NaLiBeS2 in Ima2
functional: DFT (PBEsol)
mean electronic relative permittivity: 4.372
long-wavelength refractive index (mean over directions): 2.091

Br5Cs3RbTl in P1
functional: HSE06 hybrid DFT
energy of formation: -1.76 eV/atom

Te in R-3, under 0.5 GPa
functional: WC
lowest optical phonon at the zone centre (negative if imaginary): 63.31 cm⁻¹

CuGaMgPt in F-43m
functional: DFT (PBEsol)
volume: 14.4 Å³/atom

MgTiPdIn in F-43m
functional: r2SCAN meta-GGA
energy of formation: -0.36 eV/atom

MoSe4V in P-6m2
functional: DFT-LDA
energy of formation: -0.73 eV/atom

Cd2HgMgTe4 in P-42m, under 2 GPa
functional: HISS
computed band gap: 1.93 eV

Fe2IrRuSn4Sr2 in C222, in the Sr2IrRuFe2Ge4 lattice
functional: r2SCAN meta-GGA
remark: doubtful; without LO-TO splitting
top optical phonon: 299 cm-1